Computed values

F⁻ attack on SiH(SiH3)2–H (molecular model of silicon) in water with rupture of the Si–H bond (1 further explicit water, etchant at 1 mol/L, associative path) was studied in ωB97M-V/C-PCM//B3LYP-D4 (remark: this method missed its lab check; the change with temperature is unreliable; with so few waters the separated reactants lie too high, so the etchant seems too reactive), where its log10(k_Eyring/s⁻¹) per bond at 80 °C with 1 mol/L etchant equals -1.2.
Within r²SCAN-D4/SMD//B3LYP-D4, the aqueous InCl2(H2O)-PH2 + H3PO4 reaction (In–P cleavage, InP cluster model) (3 extra explicit H2O, [etchant] = 1 M, incoming ligand coordinates to the metal first) (remark: this method missed its lab check; the change with temperature is unreliable; the metal has fewer neighbors than in many solids, so may react far more easily than its film; the metal may hold too few waters; ωB97M-V's barriers on metals are below measured ones) is found to have a log10(k_Eyring/s⁻¹) per bond at 80 °C with 1 mol/L etchant of 5.7 and a log10(k_Eyring/s⁻¹) per bond at 160 °C with 1 mol/L etchant of 5.1.
Within r²SCAN-D4/SMD//B3LYP-D4, the aqueous cleavage of the Ge-O bond of Ge(OH)3-OGe(OH)3 (a cluster model of GeO2) by HF2⁻ (3 further explicit waters, etchant at 1 mol/L, associative path) (remark: this method missed its lab check; the change with temperature is unreliable) is found to have a log10(k_Eyring/s⁻¹) per bond at 80 °C with 1 mol/L etchant of 9.9.
the aqueous cleavage of the Si-Si bond of Si(OSiH3)(SiH3)2-SiH3 (a cluster model of silicon under its native oxide) by water (associative mechanism, in pure water, 3 extra water molecules treated explicitly) was studied in LC-ωPBE-D3(BJ)/SMD//B3LYP-D4 (remark: this method missed its lab check; the change with temperature is unreliable; a lower path may exist), where its log10 of the pseudo-first-order Eyring rate constant per bond in s⁻¹ at 80 °C in pure water equals -6.3 and its log10 of the pseudo-first-order Eyring rate constant per bond in s⁻¹ at 160 °C in pure water equals -4.3.
Within LC-ωPBE-D3(BJ)/SMD//B3LYP-D4, the aqueous cleavage of the Si-Cl bond of SiCl3-Cl by HF (3 further explicit waters, etchant at 1 mol/L, associative path) (remark: this method missed its lab check; the change with temperature is unreliable) is found to have a log10(k_Eyring/s⁻¹) per bond at 80 °C with 1 mol/L etchant of 2.3.
the Si–O bond-breaking reaction with two HF in aqueous etching of SiO2, modeled by the Si(OSiH3)2(OH)-OSiH3 cluster (1 M pre-complexed etchant, +3 explicit H2O, associative route) was studied in PBE0-D3(BJ)/SMD//B3LYP-D4 (remark: this method missed its lab check; the change with temperature is unreliable), where its decadic logarithm of the Eyring–Polanyi rate per bond in s⁻¹ at 80 °C with the pre-formed etchant complex at 1 mol dm⁻³ equals 0.8.
Within LC-ωPBE-D3(BJ)/SMD//B3LYP-D4, the acetic acid-assisted cleavage of the Si-Si bond in the Si model cluster SiH2(SiH3)-SiH3 by HF in water (1 M pre-complexed etchant, +3 explicit H2O, associative route) (remark: this method missed its lab check; the change with temperature is unreliable) is found to have a decadic logarithm of the Eyring–Polanyi rate per bond in s⁻¹ at 80 °C with the pre-formed etchant complex at 1 mol dm⁻³ of -5.2.
the aqueous cleavage of the Ge-O bond of Ge(OH)F2-OGe(OH)3 (a cluster model of GeO2) by F⁻ (3 further explicit waters, etchant at 1 mol/L, associative path) was studied in r²SCAN-D4/SMD//B3LYP-D4 (remark: this method missed its lab check; the change with temperature is unreliable), where its log10(k_Eyring/s⁻¹) per bond at 80 °C with 1 mol/L etchant equals 9.9.
Within LC-ωPBE-D3(BJ)/SMD//B3LYP-D4, the aqueous oxidation of the Si-B bond of SiH2(OH)-BH3⁻ (a cluster model of boron-doped silicon) by H2O2 (3 further explicit waters, etchant at 1 mol/L, one-step oxidation) (remark: this method missed its lab check; the change with temperature is unreliable; B3LYP-D4 and ωB97M-V disagree, so the saddle may be misplaced) is found to have a log10(k_Eyring/s⁻¹) per bond at 80 °C with 1 mol/L etchant of -13.9.
the breaking of the Si-N bond of the SiN_x model cluster Si(NH2)3-N(SiH3)2 by the H3PO4/H3O⁺ pair in water (1 M pre-complexed etchant, +3 explicit H2O, associative route) was studied in PBE0-D3(BJ)/SMD//B3LYP-D4 (remark: this method missed its lab check; the change with temperature is unreliable; probably overstates the barrier, as another protonated group would leave first; ωB97M-V's Si-N barriers are far below those from measured etch rates), where its decadic logarithm of the Eyring–Polanyi rate per bond in s⁻¹ at 80 °C with the pre-formed etchant complex at 1 mol dm⁻³ equals 5.5 and its decadic logarithm of the Eyring–Polanyi rate per bond in s⁻¹ at 160 °C with the pre-formed etchant complex at 1 mol dm⁻³ equals 6.6.
the aqueous cleavage of the Si-Ge bond of Si(GeH3)(OH)2-GeH3 (a cluster model of SiGe) by HF with H3O⁺ (3 further explicit waters, etchant at 1 mol/L, its parts already together, associative path) was studied in r²SCAN-D4/SMD//B3LYP-D4 (remark: this method missed its lab check; the change with temperature is unreliable; ωB97M-V's barriers for Ge and SiGe are far above those from measured etch rates), where its decadic logarithm of the Eyring–Polanyi rate per bond in s⁻¹ at 80 °C with the pre-formed etchant complex at 1 mol dm⁻³ equals 0.4.
Within LC-ωPBE-D3(BJ)/SMD//B3LYP-D4, the aqueous oxidation of the Ge-H bond of Ge(GeH3)2(SiH3)-H (a cluster model of SiGe) by H2O2 (3 further explicit waters, etchant at 1 mol/L, one-step oxidation) (remark: this method missed its lab check; the change with temperature is unreliable; B3LYP-D4 and ωB97M-V disagree, so the saddle may be misplaced; ωB97M-V's barriers for Ge and SiGe are far above those from measured etch rates) is found to have a log10(k_Eyring/s⁻¹) per bond at 80 °C with 1 mol/L etchant of -14.9.
Within ωB97M-V/C-PCM//B3LYP-D4, the aqueous cleavage of the B-O bond of B(OH)F-OSi(OH)3 (a cluster model of borosilicate glass) by H3PO4 (3 further explicit waters, etchant at 1 mol/L, associative path) (remark: this method missed its lab check; the change with temperature is unreliable) is found to have a log10(k_Eyring/s⁻¹) per bond at 80 °C with 1 mol/L etchant of 3.9 and a log10(k_Eyring/s⁻¹) per bond at 160 °C with 1 mol/L etchant of 3.3.
Within ωB97M-V/C-PCM//B3LYP-D4, the Si(OH)F-Si + HF reaction in water (Si–Si cleavage, (100)-like edge of the H-capped Si10 cage) (3 extra explicit H2O, [etchant] = 1 M, associative pathway) (remark: this method missed its lab check; the change with temperature is unreliable) is found to have a log10(k_Eyring/s⁻¹) per bond at 80 °C with 1 mol/L etchant of 1.6.
the aqueous cleavage of the Si-O bond of Si(OSiH3)F2-OSiH3 (a cluster model of SiO2) by water (helped by acetic acid) (3 extra explicit H2O, [etchant] = 1 M, associative pathway) was studied in LC-ωPBE-D3(BJ)/SMD//B3LYP-D4 (remark: this method missed its lab check; the change with temperature is unreliable), where its log10(k_Eyring/s⁻¹) per bond at 80 °C with 1 mol/L etchant equals 4.4.
Within ωB97M-V/C-PCM//B3LYP-D4, the breaking of the Si-N bond of the SiN_x model cluster Si(NHSiH3)2(NH2)-NHSiH3 by the HF/H3O⁺ pair in water (1 M pre-complexed etchant, +3 explicit H2O, associative route) (remark: this method missed its lab check; the change with temperature is unreliable; probably overstates the barrier, as another protonated group would leave first; ωB97M-V's Si-N barriers are far below those from measured etch rates) is found to have a decadic logarithm of the Eyring–Polanyi rate per bond in s⁻¹ at 80 °C with the pre-formed etchant complex at 1 mol dm⁻³ of 8.0.
Within DLPNO-CCSD(T)/CBS//B3LYP-D4 plus ωB97M-V/SMD solvation, the oxidation of the Si–H bond in Si(OH)3-H by H2O2 in aqueous solution (stepwise oxidation mechanism, 3 additional explicit waters, etchant concentration 1 mol/L) (remark: this method missed its lab check; the change with temperature is unreliable) is found to have a log10(k_Eyring/s⁻¹) per bond at 80 °C with 1 mol/L etchant of -7.5.
Within LC-ωPBE-D3(BJ)/SMD//B3LYP-D4, the aqueous cleavage of the Si-O bond of Si(CH(CH3)2)(OH)2-OSiH3 (a cluster model of a low-k film or a silane's monolayer) by OH⁻ (3 extra explicit H2O, [etchant] = 1 M, associative pathway) (remark: this method missed its lab check; the change with temperature is unreliable) is found to have a log10(k_Eyring/s⁻¹) per bond at 80 °C with 1 mol/L etchant of 2.9.
the hydrolysis in liquid water of the Si–C linkage of a Si(CH3)2(OH)-CH3 cluster representing a low-dielectric-constant organosilicate (3 further explicit waters, in pure water, dissociative path) was studied in DLPNO-CCSD(T)/CBS//B3LYP-D4 plus ωB97M-V/SMD solvation (remark: this method missed its lab check; the change with temperature is unreliable), where its log10 of the pseudo-first-order Eyring rate constant per bond in s⁻¹ at 80 °C in pure water equals -20.8 and its log10 of the pseudo-first-order Eyring rate constant per bond in s⁻¹ at 160 °C in pure water equals -16.2.
the wet-etch step in which aqueous F⁻ breaks the Sn-O bond of the SnO2 cluster model Sn(OH)3-OSn(OH)3 (6 extra explicit H2O, [etchant] = 1 M, incoming ligand coordinates to the metal first) was studied in PBE0-D3(BJ)/SMD//B3LYP-D4 (remark: this method missed its lab check; the change with temperature is unreliable; rough, as its top isn't a saddle; a lower path may exist; the metal has fewer neighbors than in many solids, so may react far more easily than its film; the metal may hold too few waters; ωB97M-V's barriers on metals are below measured ones; forms with a further bridge, which can be much lower, were left out), where its log10(k_Eyring/s⁻¹) per bond at 80 °C with 1 mol/L etchant equals 2.7.
Within r²SCAN-D4/SMD//B3LYP-D4, the aqueous reaction Si(NH2)3-NH2 + H2PO4⁻ (Si–N scission, SiN_x cluster model) (3 extra explicit H2O, [etchant] = 1 M, associative pathway) (remark: this method missed its lab check; the change with temperature is unreliable; ωB97M-V's Si-N barriers are far below those from measured etch rates) is found to have a log10(k_Eyring/s⁻¹) per bond at 80 °C with 1 mol/L etchant of 7.6 and a log10(k_Eyring/s⁻¹) per bond at 160 °C with 1 mol/L etchant of 6.8.
Within r²SCAN-D4/SMD//B3LYP-D4, Si–N bond cleavage by F⁻ in the silicon nitride cluster model Si(NH2)(OH)2-NHSiH3 in aqueous solution (3 extra explicit H2O, [etchant] = 1 M, associative pathway) (remark: this method missed its lab check; the change with temperature is unreliable; ωB97M-V's Si-N barriers are far below those from measured etch rates) is found to have a log10(k_Eyring/s⁻¹) per bond at 80 °C with 1 mol/L etchant of 2.9.
Within PBE0-D3(BJ)/SMD//B3LYP-D4, the wet-etch step in which aqueous F⁻ breaks the Ge-Si bond of the SiGe cluster model GeH3-SiH3 (extra explicit H2O: 3, etchant: 1 mol/L, pathway: direct, no adduct) (remark: this method missed its lab check; the change with temperature is unreliable; ωB97M-V's barriers for Ge and SiGe are far above those from measured etch rates) is found to have a log10(k_Eyring/s⁻¹) per bond at 80 °C with 1 mol/L etchant of -12.7.
the aqueous cleavage of the Si-Br bond of SiH(SiH3)2-Br (a cluster model of silicon after a halogen's etch) by HF (3 further explicit waters, etchant at 1 mol/L, direct path with no adduct) was studied in r²SCAN-D4/SMD//B3LYP-D4 (remark: this method missed its lab check; the change with temperature is unreliable; rough, as its top isn't a saddle), where its log10(k_Eyring/s⁻¹) per bond at 80 °C with 1 mol/L etchant equals 6.9.
Within ωB97M-V/C-PCM//B3LYP-D4, Si–Br bond cleavage by F⁻ in SiH2(SiH3)–Br (a cluster model of halogen-etched silicon) in aqueous solution (3 extra explicit H2O, [etchant] = 1 M, associative pathway) (remark: this method missed its lab check; the change with temperature is unreliable; rough, as its top isn't a saddle) is found to have a log10(k_Eyring/s⁻¹) per bond at 80 °C with 1 mol/L etchant of 6.3.
the aqueous oxidation of the Ge-H bond of GeH(GeH3)2-H (a cluster model of germanium) by H2O2 with HCl (1 mol dm⁻³ preassociated etchant, 3 further water molecules treated explicitly, oxidation in one elementary step) was studied in ωB97M-V/C-PCM//B3LYP-D4 (remark: this method missed its lab check; the change with temperature is unreliable; B3LYP-D4 and ωB97M-V disagree, so the saddle may be misplaced; ωB97M-V's barriers for Ge and SiGe are far above those from measured etch rates), where its decadic logarithm of the Eyring–Polanyi rate per bond in s⁻¹ at 80 °C with the pre-formed etchant complex at 1 mol dm⁻³ equals -8.3.
the aqueous cleavage of the Ge-F bond of [GeF5-F]²⁻ by water (3 further explicit waters, in pure water, dissociative path) was studied in r²SCAN-D4/SMD//B3LYP-D4 (remark: this method missed its lab check; the change with temperature is unreliable; continuum solvation is poor at so high a charge), where its log10 of the pseudo-first-order Eyring rate constant per bond in s⁻¹ at 80 °C in pure water equals -0.9 and its log10 of the pseudo-first-order Eyring rate constant per bond in s⁻¹ at 160 °C in pure water equals 0.3.
Within ωB97M-V/C-PCM//B3LYP-D4, the aqueous cleavage of the P-O bond of [PH(O)2-OCH2CH3]⁻ by OH⁻ (3 extra explicit H2O, [etchant] = 1 M, associative pathway) (remark: this method missed its lab check; the change with temperature is unreliable; continuum solvation is poor at so high a charge) is found to have a log10(k_Eyring/s⁻¹) per bond at 80 °C with 1 mol/L etchant of -7.7.
Within ωB97M-V/C-PCM//B3LYP-D4, the reaction in which H2O2 oxidizes the Si-Si bond of the silicon model cluster SiH2(OH)-Si(OH)3 in water (stepwise oxidation mechanism, 3 additional explicit waters, etchant concentration 1 mol/L) (remark: this method missed its lab check; the change with temperature is unreliable) is found to have a log10(k_Eyring/s⁻¹) per bond at 80 °C with 1 mol/L etchant of -1.6.
Within LC-ωPBE-D3(BJ)/SMD//B3LYP-D4, breaking of the Ta–O bond in the Ta2O5 model compound TaO(OH)2-OTaO(OH)2 by ethanoic acid under aqueous conditions (3 extra explicit H2O, [etchant] = 1 M, incoming ligand coordinates to the metal first) (remark: this method missed its lab check; the change with temperature is unreliable; the metal has fewer neighbors than in many solids, so may react far more easily than its film; the metal may hold too few waters; ωB97M-V's barriers on metals are below measured ones; forms with a further bridge, which can be much lower, were left out) is found to have a log10(k_Eyring/s⁻¹) per bond at 80 °C with 1 mol/L etchant of 1.0.
Within r²SCAN-D4/SMD//B3LYP-D4, the aqueous cleavage of the Sn-O bond of Sn(OH)3-OZn(OH)(H2O)2 (a cluster model of an oxide of In, Ga, Zn or Sn, such as IGZO or ITO) by acid hydrolysis with H3O⁺ (hydrolytic pathway, 1 M etchant, 3 added explicit waters) (remark: this method missed its lab check; the change with temperature is unreliable; the metal has fewer neighbors than in many solids, so may react far more easily than its film; the metal may hold too few waters; ωB97M-V's barriers on metals are below measured ones; forms with a further bridge, which can be much lower, were left out) is found to have a log10(k_Eyring/s⁻¹) per bond at 80 °C with 1 mol/L etchant of 1.5 and a log10(k_Eyring/s⁻¹) per bond at 160 °C with 1 mol/L etchant of 3.5.
Within ωB97M-V/C-PCM//B3LYP-D4, the breaking of the Si-O bond of Si(OH)3-OH with HF as the aqueous etchant (3 extra explicit H2O, [etchant] = 1 M, associative pathway) (remark: this method missed its lab check; the change with temperature is unreliable) is found to have a log10(k_Eyring/s⁻¹) per bond at 80 °C with 1 mol/L etchant of 0.8.